Simulation summary

1. corundum-type Ga₂O₃, magnesium-for-gallium substitution, charge +1: r2SCAN nearest-neighbor Mg–O distance 1.91 Å, bond-stretching force constant k between Mg and its nearest O neighbor 9.1 eV/Å², Mg–O distance to the 2nd nearest O atom 1.97 Å, radial Mg–O force constant kr (2nd closest neighbouring O atom) 7.6 eV/Å², separation between magnesium and its 3rd closest neighbouring oxygen atom 1.98 Å, k_stretch(Mg–O) for the 3rd nearest O 5.8 eV/Å²